Formula	System	Functional	Remark	Shortest C-Si bond length between adsorbate and surface [Å]
NiCp2 adsorbed on bare NiSi(010), in the setting Pnma, whose b is the shortest axis	undissociated, 0.89 molecules/nm²	vdW-DF2	partly dissociated, with a bond stretched by over 18%; the thin slab distorts; the surface is metastable, as it has a lower form	1.99